Computed values

Task: estimate the LAK ΔSCF on r2SCAN geometries result for a Hf atom (bonded to 5 O at 2.05 to 2.15 Å and 1 F at 2.17 Å; bonded to the added F; 3.0 Å into the orthorhombic Hf0.5Zr0.5O2 from the electrode's outer plane that the polarization points towards) at F on O's site (2.0 Å into the orthorhombic Hf0.5Zr0.5O2 from the electrode's outer plane that the polarization points towards) in a stack of TiN(111)/o-Hf$_{0.5}$Zr$_{0.5}$O$_{2}$/TiN(111) capacitor with 5.6 excess O atoms/nm² (remark: atoms' shifts narrowly missed their lab check; one small model of the interface; the oxide has a head-to-head domain wall; a final state screened by an electron from the metal, up to 1 eV under the poorly screened one; the oxide's binding energies are probably too high).
Answer: Hf 4f BE shift vs. HfF$_{4}$(g) (solid from E$_{F}$, gas from E$_{vac}$) -8.67 eV

Task: estimate the PBEsol ΔSCF on r2SCAN geometries result for a Hf atom (bonded to 5 O at 1.97 to 2.27 Å and 1 N at 2.17 Å; 2.2 Å into the amorphous HfO2 from the electrode's outer plane) in a stack of HfO$_{2}$/SiO$_{2}$ (both amorphous) between (001)-oriented TiN electrodes with O added at an areal density of 1.7 nm⁻² (remark: atoms' shifts narrowly missed their lab check; one small model of the interface; a final state screened by an electron from the metal, up to 1 eV under the poorly screened one; the oxide's binding energies are probably too high).
Answer: Hf 4f BE shift vs. HfF$_{4}$(g) (solid from E$_{F}$, gas from E$_{vac}$) -9.02 eV

Q: What does PBEsol ΔSCF on r2SCAN geometries give for the mean line of the regular Hf atoms 3 to 5.5 Å from the metal in the monoclinic HfO2(010) in a stack of TiN(001)/m-HfO$_{2}$(010)/TiN(001) stack with 3.7 extra O atoms per nm² (remark: one small model of the interface; the oxide's binding energies are probably too high)?
A: The Hf 4f BE shift vs. HfF$_{4}$(g) (solid from E$_{F}$, gas from E$_{vac}$) is -8.42 eV.

Task: estimate the LAK ΔSCF on r2SCAN geometries result for a Hf atom (bonded to 5 O at 2.02 to 2.56 Å and 1 N at 2.29 Å; 2.6 Å into the amorphous HfO2 from the electrode's outer plane) in a stack of TaN(001)/a-HfO$_{2}$/TaN(001) MIM structure with 4.8 added oxygen atoms per nm² (remark: atoms' shifts narrowly missed their lab check; one small model of the interface; the stack has a lower, rebuilt form; a final state screened by an electron from the metal, up to 1 eV under the poorly screened one; the oxide's binding energies are probably too high).
Answer: Hf 4f BE shift vs. HfF$_{4}$(g) (solid from E$_{F}$, gas from E$_{vac}$) -8.04 eV

Q: What does PBEsol ΔSCF on r2SCAN geometries give for a Hf atom (bonded to 5 O at 2.03 to 2.15 Å and 3 Ru at 3.05 to 3.57 Å; 2.8 Å into the amorphous HfO2 from the electrode's outer plane) in a stack of amorphous HfO2 between Ru(0001) electrodes (remark: atoms' shifts narrowly missed their lab check; one small model of the interface; the stack has a lower, rebuilt form; a final state screened by an electron from the metal, up to 1 eV under the poorly screened one; the oxide's binding energies are probably too high)?
A: The Hf 4f BE shift vs. HfF$_{4}$(g) (solid from E$_{F}$, gas from E$_{vac}$) is -9.08 eV.

Task: estimate the r2SCAN ΔSCF result for a Hf atom (bonded to 7 O at 2.04 to 2.40 Å; 3.0 Å into the orthorhombic Hf0.5Zr0.5O2 from the electrode's outer plane that the polarization points away from) in a stack of W(001)/orthorhombic Hf$_{0.5}$Zr$_{0.5}$O$_{2}$/W(001) stack with 6.0 extra O atoms per nm² (remark: atoms' shifts narrowly missed their lab check; one small model of the interface; the stack has a lower, rebuilt form; the oxide's binding energies are probably too high).
Answer: Hf 4f BE shift vs. HfF$_{4}$(g) (solid from E$_{F}$, gas from E$_{vac}$) -8.70 eV

Q: What does LAK ΔSCF on r2SCAN geometries give for a Hf atom (bonded to 5 O at 2.03 to 2.33 Å and 2 W at 3.04 to 3.18 Å; 2.6 Å into the monoclinic HfO2(010) from the electrode's outer plane) in a stack of monoclinic HfO2(010) between W(110) electrodes (remark: atoms' shifts narrowly missed their lab check; one small model of the interface; a final state screened by an electron from the metal, up to 1 eV under the poorly screened one; the oxide's binding energies are probably too high)?
A: The Hf 4f BE shift vs. HfF$_{4}$(g) (solid from E$_{F}$, gas from E$_{vac}$) is -9.32 eV.

Task: estimate the PBEsol ΔSCF on HSE06 geometries result for the mean line of the regular Hf atoms inside the amorphous HfO2 in a stack of amorphous In$_{3}$GaZn$_{2}$O$_{8}$ capped with amorphous HfO$_{2}$ (remark: one small model of the interface).
Answer: Hf 4f core-electron binding energy shift (ΔCEBE) from gas-phase HfF$_{4}$ (vacuum-level reference) to the solid (amorphous In$_{3}$GaZn$_{2}$O$_{8}$ VBM reference) -10.17 eV

Q: What does PBEsol ΔSCF on HSE06+D3(BJ) geometries give for the mean line of the regular Hf atoms inside the amorphous HfO2 in a stack of HfO$_{2}$ (amorphous) on MoS$_{2}$ (monolayer) (remark: one small model of the interface)?
A: The difference of the Hf 4f binding energy from that of gaseous HfF4 (the solid's counted from the valence band maximum of monolayer MoS2, and the gas's from the vacuum level) is -10.14 eV.

Task: estimate the LAK ΔSCF on r2SCAN geometries result for a Hf atom (bonded to 4 O at 1.97 to 2.12 Å and 2 Pt at 2.67 to 3.29 Å; 2.7 Å into the monoclinic HfO2(010) from the electrode's outer plane) in a stack of monoclinic HfO2(010) between Pt(111) electrodes (remark: atoms' shifts narrowly missed their lab check; one small model of the interface; the oxide's binding energies are probably too high).
Answer: Hf 4f BE shift vs. HfF$_{4}$(g) (solid from E$_{F}$, gas from E$_{vac}$) -9.05 eV

Task: estimate the PBEsol ΔSCF on r2SCAN geometries result for a Hf atom (bonded to 5 O at 1.98 to 2.25 Å; 2.7 Å into the monoclinic HfO2(001) from the electrode's outer plane) in a stack of monoclinic HfO2(001) between Ti3AlC(001) electrodes (remark: atoms' shifts narrowly missed their lab check; one small model of the interface; the stack's own moments are left out; a final state screened by an electron from the metal, up to 1 eV under the poorly screened one; the oxide's binding energies are probably too high).
Answer: Hf 4f BE shift vs. HfF$_{4}$(g) (solid from E$_{F}$, gas from E$_{vac}$) -8.99 eV